{"formula": "COOH* on Mo(110) with C5H5 preadsorbed at 2.3 nm⁻²", "case": "surface cell area 1.75 nm²", "xc": "rev-vdW-DF2", "remark": "this method missed its lab check on clean surfaces", "ΔE_form with H2O, CH4 and H2 gases as the energy reference [eV]": 0.45}
{"formula": "CF3C(O)CC(CF)O* on Al-terminated θ-CuAl2(001)", "xc": "optB88-vdW//rev-vdW-DF2", "remark": "the same calculation in rev-vdW-DF2 missed its lab check; the surface itself rearranges; some starts fell apart, so it may be short-lived", "formation energy ΔEf with respect to gaseous H2O, CH4, HF and H2 [eV]": 6.84}